Relaxed structures from a DFT study of Sb at the Σ13 (431)[-111] symmetric tilt grain boundary in bcc Mo

They can include metastable forms and reference structures, such as a clean host or a free molecule. Learned potentials proposed many of the starting structures, and made any amorphous part.

A periodic cell (Mo159Sb), relaxed in r2SCAN with the first 24 atoms held:
160
Lattice="10.9146 0 0 -4.5478 9.2756 0 0 0 25.2111" pbc="T T T"
Mo 1.447 1.663 0.618
Mo 4.175 1.663 0.618
Mo 6.904 1.663 0.618
Mo 9.633 1.663 0.618
Mo -2.049 4.208 0.898
Mo 0.68 4.208 0.898
Mo 3.409 4.208 0.898
Mo 6.138 4.208 0.898
Mo -2.865 6.838 1.715
Mo -0.137 6.838 1.715
Mo 2.592 6.838 1.715
Mo 5.321 6.838 1.715
Mo -0.591 2.2 23.496
Mo 2.138 2.2 23.496
Mo 4.866 2.2 23.496
Mo 7.595 2.2 23.496
Mo -4.323 8.845 24.313
Mo -1.594 8.845 24.313
Mo 1.135 8.845 24.313
Mo 3.864 8.845 24.313
Mo -0.827 6.301 24.593
Mo 1.902 6.301 24.593
Mo 4.63 6.301 24.593
Mo 7.359 6.301 24.593
Mo -3.898 9.245 2.333
Mo -1.165 9.242 2.331
Mo 1.559 9.245 2.328
Mo 4.288 9.239 2.321
Mo -0.269 2.516 2.942
Mo 2.462 2.516 2.94
Mo 5.19 2.516 2.941
Mo 7.918 2.518 2.943
Mo -1.127 4.976 3.454
Mo 1.604 4.977 3.457
Mo 4.328 4.974 3.458
Mo 7.059 4.976 3.454
Mo -2.059 7.479 4.157
Mo 0.673 7.476 4.16
Mo 3.403 7.485 4.154
Mo 6.128 7.478 4.161
Mo 1.579 0.706 4.769
Mo 4.295 0.711 4.783
Mo 7.034 0.707 4.77
Mo 9.76 0.709 4.768
Mo 0.654 3.213 5.361
Mo 3.386 3.21 5.368
Mo 6.109 3.21 5.373
Mo 8.834 3.213 5.368
Mo -0.234 5.706 5.964
Mo 2.502 5.697 5.97
Mo 5.227 5.695 5.967
Mo 7.965 5.69 5.974
Mo -3.894 8.196 6.625
Mo -1.156 8.202 6.628
Mo 1.569 8.204 6.632
Mo 4.29 8.201 6.634
Mo -0.249 1.404 7.165
Mo 2.496 1.423 7.242
Mo 5.238 1.418 7.223
Mo 7.946 1.413 7.218
Mo -1.142 3.916 7.833
Mo 4.32 3.923 7.831
Mo 7.032 3.928 7.828
Mo 1.6 3.97 7.792
Mo -2.061 6.424 8.444
Mo 0.672 6.438 8.445
Mo 6.125 6.417 8.446
Mo 3.412 6.438 8.451
Mo -2.961 8.848 9.132
Mo -0.242 8.923 9.144
Mo 2.465 8.921 9.151
Mo 5.198 8.928 9.166
Sb 0.682 2.096 9.685
Mo 3.477 2.108 9.671
Mo 6.155 2.108 9.663
Mo 8.822 2.101 9.653
Mo -0.228 4.72 10.278
Mo 2.526 4.669 10.279
Mo 5.254 4.656 10.284
Mo 7.964 4.659 10.28
Mo 4.2 7.043 10.899
Mo 6.946 7.042 10.905
Mo -1.242 7.064 10.906
Mo 1.49 7.077 10.902
Mo 2.487 0.402 11.674
Mo 5.217 0.409 11.711
Mo 7.927 0.412 11.721
Mo 10.632 0.363 11.761
Mo -0.968 2.962 11.976
Mo 1.787 2.989 12.047
Mo 4.475 2.968 12.007
Mo 7.188 2.962 11.996
Mo -3.266 7.6 13.233
Mo -0.549 7.627 13.233
Mo 2.185 7.609 13.236
Mo 4.912 7.604 13.236
Mo 0.216 5.069 13.515
Mo 2.956 5.059 13.526
Mo 5.683 5.059 13.516
Mo 8.422 5.053 13.505
Mo 1.05 2.44 14.342
Mo 3.777 2.437 14.344
Mo 6.506 2.433 14.333
Mo 9.235 2.435 14.307
Mo 2.068 0.03 14.941
Mo 7.527 0.027 14.945
Mo 10.255 0.029 14.944
Mo 4.801 0.034 14.954
Mo -1.559 6.755 15.557
Mo 1.166 6.756 15.555
Mo 3.896 6.756 15.56
Mo 6.628 6.753 15.553
Mo -0.703 4.296 16.065
Mo 2.025 4.298 16.074
Mo 4.757 4.296 16.073
Mo 7.488 4.294 16.066
Mo 0.221 1.79 16.775
Mo 2.956 1.792 16.779
Mo 5.688 1.792 16.777
Mo 8.415 1.79 16.772
Mo -3.405 8.564 17.385
Mo -0.677 8.565 17.389
Mo 2.052 8.564 17.39
Mo 4.781 8.563 17.386
Mo -2.484 6.06 17.988
Mo 0.244 6.061 17.988
Mo 2.972 6.062 17.99
Mo 5.703 6.06 17.988
Mo -1.605 3.574 18.579
Mo 1.123 3.574 18.58
Mo 3.853 3.574 18.581
Mo 6.582 3.574 18.58
Mo 2.057 1.061 19.249
Mo 7.517 1.061 19.249
Mo 10.245 1.061 19.248
Mo 4.787 1.061 19.25
Mo -1.611 7.849 19.839
Mo 1.118 7.85 19.84
Mo 6.575 7.849 19.839
Mo 3.848 7.85 19.839
Mo -0.689 5.346 20.441
Mo 2.039 5.347 20.441
Mo 4.768 5.346 20.441
Mo 7.498 5.346 20.441
Mo 0.226 2.843 21.055
Mo 2.955 2.843 21.056
Mo 5.684 2.843 21.054
Mo 8.412 2.843 21.055
Mo 1.155 0.339 21.759
Mo 3.884 0.339 21.759
Mo 6.613 0.339 21.76
Mo 9.341 0.339 21.759
Mo -2.537 7.156 22.271
Mo 0.192 7.156 22.271
Mo 2.921 7.156 22.27
Mo 5.65 7.156 22.27
Mo -1.617 4.606 22.885
Mo 1.112 4.605 22.884
Mo 3.841 4.606 22.884
Mo 6.57 4.605 22.885

A slab (Mo160Sb), relaxed in r2SCAN with the first 24 atoms held:
161
Lattice="10.9146 0 0 -4.5478 9.2756 0 0 0 36.94" pbc="T T F"
Mo -0.585 2.224 16.757
Mo 2.144 2.224 16.757
Mo 4.873 2.224 16.757
Mo 7.601 2.224 16.757
Mo -4.319 8.871 17.565
Mo -1.59 8.871 17.565
Mo 1.139 8.871 17.565
Mo 3.868 8.871 17.565
Mo -0.819 6.332 17.856
Mo 1.911 6.332 17.856
Mo 4.639 6.332 17.856
Mo 7.368 6.332 17.856
Mo 1.452 1.682 19.084
Mo 4.18 1.682 19.084
Mo 6.909 1.682 19.084
Mo 9.638 1.682 19.084
Mo -2.052 4.222 19.363
Mo 0.677 4.222 19.363
Mo 3.405 4.222 19.363
Mo 6.134 4.222 19.363
Mo -2.862 6.845 20.187
Mo -0.134 6.845 20.187
Mo 2.595 6.845 20.187
Mo 5.324 6.845 20.187
Mo -3.422 7.448 6.495
Mo -0.693 7.447 6.495
Mo 2.035 7.447 6.495
Mo 4.764 7.447 6.495
Mo 0.179 5.028 7.018
Mo 2.908 5.028 7.018
Mo 5.637 5.028 7.018
Mo 8.365 5.028 7.018
Mo 1.141 2.526 7.618
Mo 3.87 2.527 7.618
Mo 6.598 2.526 7.618
Mo 9.327 2.526 7.618
Mo 2.033 0.051 8.11
Mo 4.762 0.051 8.11
Mo 7.491 0.051 8.11
Mo 10.219 0.051 8.11
Mo -1.567 6.813 8.769
Mo 1.161 6.813 8.769
Mo 3.89 6.813 8.769
Mo 6.619 6.813 8.769
Mo -0.68 4.311 9.372
Mo 2.049 4.311 9.372
Mo 4.777 4.311 9.372
Mo 7.506 4.311 9.372
Mo 0.263 1.812 9.998
Mo 2.992 1.812 9.998
Mo 5.721 1.812 9.998
Mo 8.449 1.812 9.998
Mo -3.395 8.609 10.602
Mo -0.666 8.609 10.602
Mo 2.062 8.609 10.602
Mo 4.791 8.609 10.602
Mo -2.492 6.097 11.256
Mo 0.236 6.097 11.257
Mo 2.965 6.097 11.257
Mo 5.694 6.097 11.257
Mo -1.598 3.587 11.849
Mo 1.131 3.587 11.849
Mo 3.86 3.587 11.849
Mo 6.588 3.587 11.849
Mo 2.063 1.083 12.498
Mo 4.792 1.083 12.498
Mo 7.52 1.083 12.498
Mo 10.249 1.083 12.498
Mo -1.614 7.886 13.09
Mo 1.115 7.886 13.09
Mo 3.844 7.886 13.09
Mo 6.572 7.886 13.09
Mo -0.675 5.379 13.701
Mo 2.054 5.379 13.701
Mo 4.783 5.379 13.701
Mo 7.511 5.38 13.701
Mo 0.237 2.873 14.312
Mo 2.965 2.873 14.312
Mo 5.694 2.874 14.312
Mo 8.422 2.874 14.312
Mo 1.164 0.369 15.008
Mo 3.892 0.369 15.008
Mo 6.621 0.369 15.008
Mo 9.35 0.369 15.008
Mo -2.529 7.183 15.522
Mo 0.199 7.182 15.522
Mo 2.928 7.183 15.521
Mo 5.657 7.183 15.522
Mo -1.609 4.632 16.149
Mo 1.12 4.631 16.148
Mo 3.848 4.632 16.148
Mo 6.577 4.632 16.149
Mo -3.889 9.256 20.793
Mo -1.16 9.255 20.794
Mo 1.568 9.256 20.793
Mo 4.297 9.256 20.794
Mo -0.262 2.531 21.416
Mo 2.469 2.531 21.415
Mo 5.195 2.533 21.417
Mo 7.923 2.532 21.414
Mo -1.116 4.99 21.93
Mo 1.613 4.991 21.933
Mo 4.341 4.991 21.931
Mo 7.07 4.991 21.929
Mo -2.043 7.497 22.63
Mo 0.686 7.496 22.63
Mo 3.413 7.496 22.63
Mo 6.141 7.496 22.628
Mo 1.592 0.726 23.24
Mo 4.32 0.725 23.239
Mo 7.048 0.726 23.238
Mo 9.777 0.727 23.238
Mo 0.661 3.232 23.843
Mo 3.384 3.232 23.849
Mo 8.839 3.235 23.848
Mo 6.109 3.233 23.851
Mo -0.216 5.707 24.441
Mo 2.512 5.704 24.447
Mo 5.237 5.706 24.443
Mo 7.964 5.71 24.436
Mo -3.877 8.21 25.091
Mo -1.149 8.21 25.094
Mo 1.578 8.21 25.096
Mo 4.312 8.21 25.091
Mo -0.219 1.442 25.688
Mo 2.506 1.443 25.686
Mo 5.23 1.447 25.682
Mo 7.958 1.439 25.688
Mo -1.14 3.944 26.302
Mo 1.604 3.958 26.342
Mo 7.048 3.959 26.337
Mo 4.32 3.961 26.351
Mo -2.018 6.439 26.942
Mo 0.714 6.437 26.935
Mo 3.435 6.445 26.949
Mo 6.164 6.44 26.939
Mo -2.949 8.919 27.579
Mo -0.224 8.928 27.578
Mo 5.231 8.939 27.575
Mo 2.511 8.959 27.552
Mo 0.702 2.144 28.168
Mo 3.425 2.152 28.171
Mo 6.155 2.158 28.171
Mo 8.881 2.162 28.165
Mo -0.286 4.641 28.729
Mo 5.191 4.673 28.837
Mo 7.917 4.669 28.801
Mo 2.493 4.686 28.891
Mo 7.05 7.139 29.318
Mo 4.323 7.166 29.326
Mo -1.143 7.126 29.39
Mo 1.607 7.172 29.358
Mo 2.477 0.312 29.942
Mo 5.173 0.377 29.925
Mo 7.924 0.396 29.921
Mo 10.642 0.422 29.935
Mo 7.058 2.813 30.44
Mo 1.627 2.776 30.452
Mo 4.287 2.78 30.461
Mo -1.173 2.862 30.476
Sb 0.626 5.324 31.268

A slab (Mo159Sb), relaxed in r2SCAN with the first 24 atoms held:
160
Lattice="10.9146 0 0 -4.5478 9.2756 0 0 0 36.94" pbc="T T F"
Mo -0.585 2.224 16.757
Mo 2.144 2.224 16.757
Mo 4.873 2.224 16.757
Mo 7.601 2.224 16.757
Mo -4.319 8.871 17.565
Mo -1.59 8.871 17.565
Mo 1.139 8.871 17.565
Mo 3.868 8.871 17.565
Mo -0.819 6.332 17.856
Mo 1.911 6.332 17.856
Mo 4.639 6.332 17.856
Mo 7.368 6.332 17.856
Mo 1.452 1.682 19.084
Mo 4.18 1.682 19.084
Mo 6.909 1.682 19.084
Mo 9.638 1.682 19.084
Mo -2.052 4.222 19.363
Mo 0.677 4.222 19.363
Mo 3.405 4.222 19.363
Mo 6.134 4.222 19.363
Mo -2.862 6.845 20.187
Mo -0.134 6.845 20.187
Mo 2.595 6.845 20.187
Mo 5.324 6.845 20.187
Mo -3.42 7.45 6.494
Mo -0.692 7.451 6.494
Mo 2.037 7.45 6.494
Mo 4.766 7.45 6.494
Mo 0.181 5.031 7.017
Mo 2.91 5.031 7.017
Mo 5.638 5.031 7.017
Mo 8.367 5.031 7.017
Mo 1.143 2.529 7.618
Mo 3.872 2.529 7.617
Mo 6.6 2.529 7.617
Mo 9.329 2.529 7.618
Mo 2.035 0.054 8.109
Mo 4.763 0.054 8.109
Mo 7.492 0.054 8.109
Mo 10.221 0.054 8.109
Mo -1.566 6.815 8.769
Mo 1.163 6.815 8.769
Mo 3.892 6.815 8.769
Mo 6.62 6.815 8.769
Mo -0.679 4.313 9.372
Mo 2.05 4.313 9.372
Mo 4.779 4.313 9.372
Mo 7.507 4.313 9.372
Mo 0.265 1.814 9.998
Mo 2.993 1.814 9.998
Mo 5.722 1.814 9.998
Mo 8.45 1.814 9.998
Mo -3.394 8.611 10.601
Mo -0.665 8.611 10.601
Mo 2.064 8.611 10.602
Mo 4.792 8.611 10.601
Mo -2.491 6.099 11.256
Mo 0.237 6.099 11.256
Mo 2.966 6.099 11.256
Mo 5.695 6.099 11.256
Mo -1.597 3.589 11.849
Mo 1.132 3.588 11.849
Mo 3.861 3.589 11.849
Mo 6.589 3.588 11.849
Mo 2.064 1.084 12.498
Mo 4.793 1.084 12.498
Mo 7.521 1.084 12.498
Mo 10.25 1.084 12.498
Mo -1.613 7.887 13.09
Mo 1.116 7.887 13.09
Mo 3.845 7.887 13.09
Mo 6.573 7.887 13.09
Mo -0.674 5.38 13.7
Mo 2.055 5.38 13.7
Mo 4.784 5.38 13.701
Mo 7.512 5.38 13.7
Mo 0.237 2.874 14.312
Mo 2.966 2.874 14.312
Mo 5.694 2.875 14.311
Mo 8.423 2.874 14.312
Mo 1.164 0.37 15.007
Mo 3.893 0.37 15.008
Mo 6.621 0.369 15.008
Mo 9.35 0.37 15.008
Mo -2.529 7.183 15.521
Mo 0.2 7.183 15.521
Mo 2.929 7.183 15.522
Mo 5.657 7.183 15.521
Mo -1.608 4.632 16.148
Mo 1.12 4.632 16.149
Mo 3.849 4.632 16.149
Mo 6.577 4.632 16.148
Mo -3.889 9.255 20.789
Mo -1.165 9.258 20.798
Mo 1.567 9.256 20.795
Mo 4.297 9.258 20.8
Mo -0.263 2.535 21.415
Mo 2.464 2.533 21.417
Mo 5.192 2.533 21.415
Mo 7.922 2.535 21.415
Mo -1.116 4.992 21.932
Mo 1.613 4.993 21.933
Mo 4.34 4.994 21.933
Mo 7.069 4.992 21.933
Mo -2.045 7.498 22.629
Mo 0.684 7.497 22.629
Mo 3.411 7.495 22.627
Mo 6.145 7.497 22.628
Mo 1.583 0.732 23.246
Mo 4.317 0.729 23.241
Mo 7.043 0.73 23.236
Mo 9.773 0.724 23.23
Mo 3.381 3.234 23.848
Mo 6.107 3.234 23.846
Mo 8.841 3.231 23.849
Mo 0.652 3.236 23.854
Mo -0.221 5.706 24.444
Mo 2.507 5.708 24.449
Mo 5.234 5.708 24.442
Mo 7.965 5.705 24.443
Mo -3.881 8.212 25.096
Mo -1.151 8.209 25.087
Mo 1.58 8.206 25.087
Mo 4.314 8.223 25.085
Mo 2.497 1.447 25.683
Mo 5.224 1.449 25.689
Mo 7.961 1.447 25.68
Mo -0.226 1.453 25.702
Mo -1.13 3.96 26.344
Mo 1.605 3.96 26.335
Mo 4.326 3.962 26.332
Mo 7.053 3.962 26.331
Mo 0.703 6.436 26.943
Mo 3.444 6.446 26.939
Mo 6.161 6.443 26.942
Mo -2.014 6.429 26.952
Mo -2.952 8.926 27.568
Mo -0.234 8.928 27.553
Mo 2.495 8.933 27.557
Mo 5.229 8.948 27.586
Mo 0.671 2.161 28.149
Mo 3.398 2.16 28.173
Mo 6.146 2.162 28.163
Mo 8.844 2.162 28.161
Mo -0.224 4.644 28.826
Mo 2.498 4.703 28.813
Mo 5.209 4.672 28.824
Mo 7.925 4.68 28.828
Mo -1.144 7.143 29.331
Mo 1.579 7.159 29.314
Mo 4.327 7.179 29.326
Mo 7.032 7.154 29.312
Mo 2.495 0.326 29.882
Mo 5.196 0.362 29.905
Mo 7.887 0.394 29.929
Mo 10.667 0.412 29.921
Mo -1.29 2.82 30.434
Mo 4.278 2.791 30.405
Mo 6.991 2.796 30.455
Sb 1.462 2.894 30.871

A slab (Mo159Sb), relaxed in r2SCAN with the first 24 atoms held:
160
Lattice="10.9146 0 0 -4.5478 9.2756 0 0 0 36.94" pbc="T T F"
Mo -0.585 2.224 16.757
Mo 2.144 2.224 16.757
Mo 4.873 2.224 16.757
Mo 7.601 2.224 16.757
Mo -4.319 8.871 17.565
Mo -1.59 8.871 17.565
Mo 1.139 8.871 17.565
Mo 3.868 8.871 17.565
Mo -0.819 6.332 17.856
Mo 1.911 6.332 17.856
Mo 4.639 6.332 17.856
Mo 7.368 6.332 17.856
Mo 1.452 1.682 19.084
Mo 4.18 1.682 19.084
Mo 6.909 1.682 19.084
Mo 9.638 1.682 19.084
Mo -2.052 4.222 19.363
Mo 0.677 4.222 19.363
Mo 3.405 4.222 19.363
Mo 6.134 4.222 19.363
Mo -2.862 6.845 20.187
Mo -0.134 6.845 20.187
Mo 2.595 6.845 20.187
Mo 5.324 6.845 20.187
Mo -3.42 7.451 6.494
Mo -0.691 7.452 6.494
Mo 2.037 7.452 6.494
Mo 4.766 7.452 6.494
Mo 0.181 5.032 7.017
Mo 2.91 5.032 7.017
Mo 5.639 5.032 7.017
Mo 8.367 5.032 7.017
Mo 1.143 2.53 7.618
Mo 3.872 2.53 7.618
Mo 6.6 2.53 7.618
Mo 9.329 2.53 7.618
Mo 2.035 0.055 8.109
Mo 4.764 0.055 8.109
Mo 7.492 0.055 8.109
Mo 10.221 0.055 8.11
Mo -1.565 6.816 8.769
Mo 1.163 6.816 8.769
Mo 3.892 6.816 8.769
Mo 6.62 6.816 8.769
Mo -0.678 4.314 9.372
Mo 2.05 4.314 9.372
Mo 4.779 4.314 9.372
Mo 7.508 4.314 9.372
Mo 0.265 1.815 9.998
Mo 2.994 1.815 9.998
Mo 5.722 1.815 9.998
Mo 8.451 1.815 9.998
Mo -3.393 8.612 10.602
Mo -0.665 8.612 10.602
Mo 2.064 8.612 10.602
Mo 4.793 8.612 10.602
Mo -2.491 6.099 11.256
Mo 0.238 6.1 11.256
Mo 2.966 6.099 11.256
Mo 5.695 6.099 11.256
Mo -1.596 3.589 11.849
Mo 1.132 3.589 11.849
Mo 3.861 3.589 11.849
Mo 6.59 3.589 11.849
Mo 2.064 1.085 12.498
Mo 4.793 1.085 12.498
Mo 7.522 1.085 12.498
Mo 10.25 1.085 12.498
Mo -1.613 7.888 13.09
Mo 1.116 7.888 13.09
Mo 3.845 7.888 13.09
Mo 6.573 7.888 13.09
Mo -0.673 5.381 13.701
Mo 2.055 5.381 13.701
Mo 4.784 5.381 13.701
Mo 7.513 5.381 13.701
Mo 0.237 2.875 14.312
Mo 2.966 2.875 14.312
Mo 5.695 2.875 14.312
Mo 8.424 2.875 14.312
Mo 1.164 0.37 15.007
Mo 3.893 0.37 15.007
Mo 6.622 0.37 15.007
Mo 9.35 0.37 15.008
Mo -2.529 7.184 15.521
Mo 0.201 7.183 15.521
Mo 2.928 7.183 15.521
Mo 5.658 7.184 15.522
Mo -1.609 4.633 16.15
Mo 1.12 4.632 16.149
Mo 6.578 4.631 16.149
Mo 3.849 4.633 16.15
Mo -3.89 9.255 20.791
Mo -1.162 9.254 20.793
Mo 1.567 9.255 20.79
Mo 4.294 9.255 20.791
Mo -0.265 2.532 21.415
Mo 2.464 2.531 21.416
Mo 5.194 2.532 21.417
Mo 7.923 2.531 21.419
Mo -1.116 4.991 21.93
Mo 1.613 4.991 21.93
Mo 4.34 4.989 21.93
Mo 7.072 4.991 21.928
Mo -2.052 7.501 22.636
Mo 0.687 7.496 22.631
Mo 3.411 7.499 22.628
Mo 6.138 7.493 22.623
Mo 1.589 0.728 23.241
Mo 4.32 0.727 23.237
Mo 7.048 0.728 23.237
Mo 9.782 0.723 23.242
Mo 0.653 3.234 23.847
Mo 8.837 3.235 23.849
Mo 3.381 3.231 23.851
Mo 6.103 3.237 23.852
Mo -0.219 5.707 24.434
Mo 2.517 5.7 24.444
Mo 5.244 5.716 24.437
Mo 7.965 5.707 24.441
Mo -3.875 8.218 25.112
Mo -1.15 8.21 25.084
Mo 1.577 8.214 25.093
Mo 4.31 8.21 25.091
Mo -0.232 1.444 25.679
Mo 2.5 1.447 25.679
Mo 5.228 1.446 25.68
Mo 7.958 1.45 25.677
Mo -1.13 3.954 26.331
Mo 1.598 3.96 26.328
Mo 7.048 3.963 26.339
Mo 4.327 3.952 26.354
Mo -2.014 6.433 26.936
Mo 0.715 6.435 26.926
Mo 3.447 6.433 26.938
Mo 6.163 6.44 26.95
Mo -2.965 8.929 27.551
Mo -0.243 8.938 27.562
Mo 2.502 8.936 27.554
Mo 5.213 8.951 27.577
Mo 6.154 2.146 28.168
Mo 0.703 2.154 28.16
Mo 3.417 2.155 28.173
Mo 8.873 2.179 28.166
Mo -0.242 4.67 28.815
Mo 2.465 4.68 28.833
Mo 7.927 4.685 28.819
Mo 5.205 4.68 28.856
Mo -1.108 7.099 29.28
Mo 1.606 7.146 29.326
Mo 4.31 7.164 29.316
Mo 7.044 7.159 29.333
Mo 5.236 0.328 29.883
Mo 7.914 0.382 29.948
Mo 10.578 0.45 29.924
Sb 2.436 0.196 30.449
Mo 4.263 2.761 30.422
Mo 7.015 2.792 30.433
Mo 1.502 2.869 30.415
Mo -1.196 2.845 30.456
